crystal	symmetry	method	remark	energy of mixing from In3Sn and Mg3Sn in the Cmmm structure [meV/atom]
orthorhombic MgIn2Sn	Cmmm, orthorhombic	PBE	doubtful: the cell and its end members may not have kept one structure	-13.22